{"compound": "HfO₂", "space_group": "P2₁/c", "system": "baddeleyite structure, axes a < b < c, β = 100°, in uniaxial strain normal to (001), lateral lattice held", "method": "DFT-r2SCAN", "small-strain constrained modulus [GPa]": 282}
{"compound": "m-ZrO₂(1̄11) hydroxylated with 4.5 bridging OH nm⁻²", "system": "reaction Zr(NMe2)4 → Zr(NMe2)3* + NMe2* (with further changes of bonds; Zr(NMe2)4 = tetrakis(dimethylamido)zirconium), 1.33 nm² cell, gas at 10 Pa", "method": "transition-state theory on ωB97M-V//r²SCAN+rVV10", "remark": "r2SCAN+rVV10 missed its lab check on sticking probabilities; a lower path may exist; includes a rearrangement of the surface; with estimated vibrations", "lg(k/s⁻¹) for the reaction starting from the adsorbed state, 250 °C": -0.2}
{"compound": "gaseous SnF4(NMe3)", "system": "name: tetrafluoro(trimethylamine)tin", "method": "ωB97M-V without VV10//ωB97X-D3(BJ)", "permanent electric dipole moment [D]": 7.44}
{"compound": "amorphous In-Ga oxide (In:Ga = 1:1)", "system": "In atom (bonded to 6 O at 2.10 to 2.27 Å), defect-free, quenched sample 1", "method": "r²SCAN with semicore states", "remark": "such values missed their lab check, which had only other elements; a learned potential made the glass", "¹¹⁵In quadrupole coupling C_Q (eQV_zz/h) [MHz]": 200}
{"compound": "amorphous In-Ga-Zn-O (In:Ga:Zn = 3:1:1)", "system": "O atom (bonded to 1 In and 3 Zn; 2.96 Å from the defect) at an O vacancy holding one H (charge -1; as H on metal; the missing O was bonded to 2 In and 2 Zn; nearest metals Zn at 2.0 Å, In at 2.3 Å, In at 2.4 Å, Ga at 2.5 Å and Zn at 2.6 Å)", "method": "HSE06 on r²SCAN geometries", "remark": "such values missed their lab check; a learned potential made the glass; it may ionize in a larger cell; metals trap two of the electrons, and in HSE06 such forms are almost never as stable as charge +1", "¹⁷O quadrupole coupling C_Q (eQV_zz/h) [MHz]": 2.74}
{"compound": "single water molecule incorporated molecularly or as two hydroxyl groups in amorphous indium gallium zinc oxide (In:Ga:Zn = 5:1:6)", "system": "at a site beside a void where it rests at charge 0 as two hydroxyls, with O bonded to Zn at 2.09 Å, In at 2.27 Å, In at 2.30 Å, and O bonded to Zn at 1.96 Å, Zn at 2.05 Å, Zn at 2.23 Å", "method": "DD-PBE0", "remark": "a learned potential made the glass; not checked against measurements, and a related check on crystals missed; one site in one model; includes a lasting rearrangement of the glass", "reaction energy for dissociation of the molecule into two hydroxyls [eV]": -0.22}
{"compound": "Si₂₇C₁₈O₄₅H₅₄ model of organosilicate glass (SiCOH) with a methyl-to-silicon ratio of 2:3", "system": "reaction Si-O + HCl → Si-Cl + H-O of one molecule with one Si-O bond, at one 1.62 Å bond picked as typical, with the attacked Si bonded to 4 O, and the leaving O to 2 Si at an angle of 139° to the bond", "method": "r²SCAN on r²SCAN+rVV10 geometries", "remark": "not checked against measurements; the glass is a bond-switching model", "energy of the pre-reaction complex relative to the gas-phase molecule and the bare glass [eV]": -0.19}
{"compound": "CH2CH adsorbed on Al-terminated γ-TiAl(110)", "method": "RPBE//rev-vdW-DF2", "remark": "the same calculation in rev-vdW-DF2 missed its lab check", "reaction energy of formation from gaseous CH₄ and gaseous H₂ [eV]": 2.66}
{"compound": "the gas-phase dissociation Co(SiH3)(CO)4 → Co(CO)4 + SiH3", "method": "PBE0-D3(BJ)//ωB97X-D3(BJ)", "remark": "not checked against measurements; the double hybrid and the other functionals disagree", "BDE at 0 K [eV]": 2.30}
{"compound": "hydroxylated α-cristobalite SiO₂(101) with 4.9 single silanols per nm²", "system": "reaction O-WCl4* + GeH4 → O-WHCl3* + GeH3Cl (ligand swap with a co-reactant; following O-H* + WCl5 → O-WCl4* + HCl; the grafted W is bonded to one O and one OH of the surface), 1.63 nm² cell", "method": "rev-vdW-DF2//r²SCAN+rVV10", "remark": "not checked against measurements", "adsorption energy prior to reaction, negative for binding [eV]": -0.27, "reaction energy from separated reactants to separated products [eV]": 0.49, "E(adsorbed products) − E(separated reactants), before desorption [eV]": 0.12, "desorption energy E_des (gaseous product) [eV]": 0.36}
{"compound": "RuAl", "space_group": "Pm-3m", "system": "off-center F on the Ru site", "method": "DFT-PBEsol", "remark": "not checked against measurements", "relative formation energy of F (most stable site = 0) under extreme Ru-rich conditions, at which a native defect forms at no energy cost [eV]": 0.00, "relative formation energy of F (most stable site = 0) under extreme Al-rich conditions, at which a native defect forms at no energy cost [eV]": 0.00, "formation energy above that of the most favorable F site, for chemical potentials at the middle of their allowed range [eV]": 0.00}
{"compound": "fluorinated wurtzite ZnO(10-10), with 11.9 F per nm²", "system": "ligand transfer F* + Hhfac → hfac* + HF, which hands hfac to a top Zn atom (originally bonded to 4 F and 1 O), 1.34 nm² cell", "method": "HSE06-D3(BJ)//r²SCAN+rVV10", "remark": "r2SCAN+rVV10 missed its lab check on barriers; a lower path may exist; the saddle may be that of another motion; the surface is metastable, as it has a lower form", "energy barrier from the adsorbed state [eV]": 0.32, "ETS relative to the separated reactants [eV]": -0.36, "transition-state energy relative to the adsorbed products [eV]": 0.14, "overall energy barrier, desorption included (largest energy rise from any state to any later state) [eV]": 0.43}
{"compound": "bare TiN(100)", "system": "bis(ethylbenzene)molybdenum adsorbed on a full inhibitor layer of trimethoxy(propyl)silane (bound by Si(nPr)(OMe)3 → SiC5H13O2* + CH3O*; 1.7 per nm²), less one molecule per cell,, 1.78 nm² cell", "method": "transition-state theory on r²SCAN+rVV10", "remark": "not checked against measurements; its electronic state is in doubt; with estimated vibrations", "Arrhenius activation energy Ea,des for desorption of the intact molecule, T = 250 °C [eV]": 0.87, "log10(A_des / s⁻¹) for molecular desorption at 250 °C": 18.4, "log10 of the molecular desorption rate constant in s⁻¹ at 150 °C": 8.0, "log10 of the molecular desorption rate constant in s⁻¹ at 250 °C": 10.0, "log10 of the molecular desorption rate constant in s⁻¹ at 350 °C": 11.4}
{"compound": "amorphous In-Ga-Zn oxide (In:Ga:Zn = 2:2:1)", "system": "O atom (bonded to 2 In and 2 Ga; 2.98 Å from the defect) at interstitial H (charge +1; as a hydroxyl; nearest metals Ga at 2.5 Å, Zn at 2.6 Å, In at 2.8 Å, In at 2.8 Å and In at 3.0 Å)", "method": "DFT-r2SCAN", "remark": "such values missed their lab check; a learned potential made the glass", "¹⁷O quadrupole coupling C_Q (eQV_zz/h) [MHz]": -3.32, "EFG tensor asymmetry": 0.28}
{"compound": "*Mo(CO)₃ → *Mo(CO)₂ + *CO on the Si-terminated (110) facet of Mo₃Si", "method": "r²SCAN+rVV10//rev-vdW-DF2", "remark": "this method puts whole depositions too far uphill", "reaction energy at infinite separation of the adsorbed species [eV]": 0.32}
{"compound": "a-InZnO (In:Zn = 1:3)", "system": "18 In atoms, defect-free, quenched sample 1", "method": "DFT-r2SCAN", "remark": "such values missed their lab check, which had only other elements; a learned potential made the glass", "average magnitude of the ¹¹⁵In quadrupole coupling constant C_Q over all In atoms [MHz]": 200, "magnitude of the ¹¹⁵In quadrupole coupling constant C_Q averaged over the 8 atoms with 5 O nearest neighbors [MHz]": 214, "magnitude of the ¹¹⁵In quadrupole coupling constant C_Q averaged over the 9 atoms with 6 O nearest neighbors [MHz]": 193}
{"compound": "two-atom system of uncharged Mg and P in free space", "system": "lowest electronic state found, relative to the separate atoms", "method": "scalar-relativistic ωB97M-V", "remark": "not checked against measurements", "pair potential V(r) at r = 0.9 Å [eV]": 70.36, "pair potential V(r) at r = 1 Å [eV]": 47.92, "pair potential V(r) at r = 1.1 Å [eV]": 33.69, "pair potential V(r) at r = 1.2 Å [eV]": 24.15, "pair potential V(r) at r = 1.3 Å [eV]": 17.41, "pair potential V(r) at r = 1.4 Å [eV]": 12.47}
{"compound": "bare W(110)", "system": "Ru atom (bonded to 7 C, and to W of the surface) of intact adsorbed tricarbonyl(2,3-dimethylbutadiene)ruthenium, coverage 0.88 per nm²", "method": "RPBE ΔSCF on r²SCAN+rVV10 geometries", "remark": "its lab check passed, but had no case like this; its calibration, in a metal, may not carry over; at best metastable, as a reacted form is lower; less sure for a transition metal in a compound", "Fermi-referenced Ru 3d5/2 XPS binding energy calibrated to a single measured peak [eV]": 280.72}
{"compound": "gas-phase transition state leading from Ru(CO)₃ and H₂ to the oxidative-addition product RuH₂(CO)₃", "system": "singlet path, step 2 of 2", "method": "ωB97X-D3(BJ)", "magnitude of the imaginary wavenumber [cm-1]": 275, "Hirshfeld partial charge summed over the first reactant's atoms [e]": -0.07}
{"compound": "CH₃NHCH₂* → CH₃NHCH* + H* on Ir(111)", "method": "rev-vdW-DF2", "remark": "not checked against measurements", "reaction energy at infinite separation of the adsorbed species [eV]": -0.18}
{"compound": "PtSi", "space_group": "Pnma", "system": "unsupported nanowire of diameter 0.74 nm with its axis along [100], made, 16 atoms per repeat, as Pt8Si8", "method": "RPBE on rescaled r²SCAN geometries", "remark": "this method missed its lab check on elements' work functions; partly reconstructed from the ideal cut; counted from a Fermi level inside its gap", "work function [eV]": 4.66}
{"compound": "gas-phase dissociative ionization e⁻ + Ta(O)Me2 → TaMe2⁺ + O + 2 e⁻", "method": "ωB97M-V//ωB97X-D3(BJ)", "remark": "not checked against measurements", "thermochemical threshold Eth(0 K) [eV]": 14.78}
{"compound": "a-Si₃N₄ slab terminated by NH₂ (4.3 nm⁻²) and NH (4.3 nm⁻²)", "system": "reaction [C2H3O2]* + Ru(dmpd)2 → dmpd* + [C2H3O2]Ru(dmpd) (Ru(dmpd)2 = bis(2,4-dimethylpentadienyl)ruthenium) at a full inhibitor layer of acetic acid (bound by AcOH + NH2* → C2H3O2* + NH3; 4.3 per nm²), less one molecule per cell,, 1.16 nm² cell, gas at 10 Pa", "method": "transition-state theory on optB88-vdW//r²SCAN+rVV10", "remark": "not checked against measurements; from a constrained structure, not a true saddle; its edge-sharing tetrahedra may be unusually reactive; one patch of a glass that a learned potential made; the slab has a lower form; with estimated vibrations", "lg(k/s⁻¹) for the reaction starting from the adsorbed state, 250 °C": -29.8}
{"compound": "ScCu₂", "space_group": "I4/mmm", "system": "r2SCAN structure", "method": "r²SCAN + Boltzmann transport with a constant mean free path", "remark": "this method missed its lab check", "low-field Hall coefficient R0 for H ∥ a at T = 295 K [×10⁻¹⁰ m³/C]": -1.72, "weak-field ordinary Hall constant at 295 K for a c-axis field (positive if hole-like) [×10⁻¹⁰ m³/C]": 2.55, "ordinary ⟨RH⟩ (295 K, B → 0, orientation average) [×10⁻¹⁰ m³/C]": -0.297}
{"compound": "gas-phase reaction BiMe2(OSiMe3) → BiMe2 + OSiMe3", "method": "CCSD(T)//PBE0-D3(BJ)", "remark": "not checked against measurements", "BDE at 298 K [kJ mol⁻¹]": 330.2}
{"compound": "substrate-free brookite-type TiO₂ film ((010) orientation, 3 cation layers)", "system": "indexed on a 9.2 × 5.4 × 5.1 Å cell, bare", "method": "r²SCAN+rVV10", "remark": "not checked against measurements", "mean bond length of surface oxygen with 2 cation neighbours [Å]": 1.83, "mean net Bader charge of surface O coordinated to 2 metal atoms [e]": -1.08, "mean bond length of surface oxygen with 3 cation neighbours [Å]": 1.95, "mean net Bader charge of surface O coordinated to 3 metal atoms [e]": -1.18}
{"compound": "polar o-HfO₂ with 3.12% of the cations replaced by Mg and 1.56% of the O sites left vacant as compensation", "system": "(001) film at -3% biaxial strain, one quasi-random Hf31MgO63 cell, uniform polarization reversal with oxygen crossing the cation planes, through Pbcm", "method": "r²SCAN+rVV10", "remark": "this method missed its lab check; real films switch at far lower fields", "theoretical intrinsic coercivity from the steepest slope of the polarization-reversal path, forward [MV/cm]": 20.4, "Ec,int from the path's maximum slope, backward direction [MV/cm]": 19.5}
{"compound": "gaseous NiI⁺", "system": "cation of: nickel monoiodide", "method": "ωB97M-V//ωB97X-D3(BJ)", "remark": "a ground state's spin is unsure", "multiplicity of the electronic ground state": 3}
{"compound": "(011̄2) face of α-AlF₃ after addition of one AlF₃ formula unit", "system": "ligand transfer F* + Si(CH3)4 → CH3* + SiF(CH3)3, which hands CH3 to the added Al atom (originally bonded to 5 F), 1.92 nm² cell", "method": "HSE06-D3(BJ)//r²SCAN+rVV10", "remark": "not checked against measurements; the product has a lower form", "reaction energy from the separated reactants to the separated products [eV]": 0.52, "desorption energy of the product molecule [eV]": 1.53}
{"compound": "cubic RhSi", "space_group": "P2₁3", "system": "r2SCAN structure", "method": "DFT-PBEsol", "product of bulk resistivity and electron mean free path, ρ₀λ, for constant mean free path [×10⁻¹⁶ Ω m²]": 74.8}
{"compound": "fourth transition state in the aqueous cleavage of the Si-N bond of Si(NH2)3-NHSiH3 (a cluster model of silicon nitride) by water (helped by HF)", "system": "3 further explicit waters, etchant at 1 mol/L, associative path; at this point: Si-N breaks", "method": "ωB97M-V/SMD//B3LYP-D4", "Si–N(leaving group) Wiberg bond index": 0.11, "IAO net charge q(Si) of the central atom [e]": 1.79, "q_IAO(leaving N) [e]": -1.01}
{"compound": "gaseous CH3NCNCH3", "system": "10 Pa in 100 Pa of N2", "method": "unimolecular rate theory on r²SCAN-D4//PBE0-D3(BJ)", "remark": "the same calculation in ωB97M-V missed its lab check on main-group rates; faster routes may be missing", "log10 of the upper-bound overall first-order rate of one-step unimolecular decomposition in s⁻¹ at 100 °C": -19.0, "log10 of the upper-bound overall first-order rate of one-step unimolecular decomposition in s⁻¹ at 200 °C": -11.1, "log10 of the upper-bound overall first-order rate of one-step unimolecular decomposition in s⁻¹ at 300 °C": -6.0, "log10 of the upper-bound overall first-order rate of one-step unimolecular decomposition in s⁻¹ at 400 °C": -2.6, "temperature at which the maximum estimate of the total one-step unimolecular dissociation rate reaches 0.01 s⁻¹ [°C]": 425}